Simulation summary

formula & space group & system & functional & remark & heat of formation [eV/atom] & expt. \\
\hline
ilmenite-type LN & - & - & GGA-PBE & - & -2.6 & LiNbO3 (hexagonal, R3c): formation enthalpy -1365.2 kJ/mol (298 K) \\
BaGaSnH (barium gallium tin hydride) & P3m1 & - & GGA-PBE & - & -0.5 & - \\
La$_4$LiGaO$_8$ (lanthanum lithium gallium oxide) & C2/m & - & GGA-PBEsol & - & -3.1 & - \\
HfVO$_4$ (hafnium vanadium oxide) & I$\bar{4}$m2 & I$\bar{4}$m2 before relaxation & LDA & - & -3.3 & - \\
AlAgTe$_2$ (aluminum silver telluride) & P$\bar{4}$2$_1$m & - & LDA & - & -0.2 & - \\
intermetallic ZrCd$_3$ & I4/mmm & - & r²SCAN & - & -0.1 & - \\
Ag2 Ge1 Pb1 S4 & C2/m & - & revPBE & doubtful: it includes the strain energy of another functional's geometry & -0.1 & Ag2 Ge1 Pb1 S4 (phase not stated): formation enthalpy -303.6 kJ/mol, or -0.3933 eV/atom (298 K, saturated solid solution based on the compound, extrapolated from 240-290 C, EMF) \\
HfSc2Fe & P4/mmm & - & LDA & - & -0.1 & - \\
ZrMoN$_2$ (zirconium molybdenum nitride) & R$\bar{3}$m & - & PET-MAD-S 1.6 (machine-learned potential) & - & -1.1 & - \\
Ge1 Sb4 Se8 Sn1 & P1 & - & SevenNet-l3i5+D3(BJ) (machine-learned potential) & - & -0.2 & - \\
Ge1 Si1 Sn2 & Pmm2 & - & SCAN & - & 0.1 & - \\
Hf$_3$ZrO$_8$ (hafnium zirconium oxide) & Pm$\bar{3}$m & - & GGA-PBE & doubtful: it includes the strain energy of another functional's geometry & -3.5 & - \\
Cs$_3$FeNi$_2$F$_9$ (cesium iron nickel fluoride) & P6$_3$/mmc & - & PBE+U & - & -2.7 & - \\
Ga1 In3 N3 Sb1 & Pmm2 & - & GGA-PBE & doubtful: it includes the strain energy of another functional's geometry & 0.2 & - \\
W3O5Se4 & Amm2 & - & GGA-PBE & doubtful: it includes the strain energy of another functional's geometry & -1.1 & - \\
B1 In5 N4 P2 & P3m1 & - & GGA-PBEsol & - & 0.0 & - \\